Computed values

r2SCAN+rVV10 gives the band of the N-H stretch of weakly hydrogen-bonded NH bonded to Ru and Si (one mode per cell) at the reacting site after the step N-H* + RuCp2 → N-Ru(C5H5)* + CpH on β-Si3N4(0001) covered with NH2 (6.0 nm⁻²) and NH (6.0 nm⁻²) (1.5 nm² cell) (remark: such values missed their lab check in r2SCAN+rVV10; the product may have lower forms; rough for a hydrogen-bonded group) an anharmonic wavenumber (Morse estimate) of 3367 cm-1.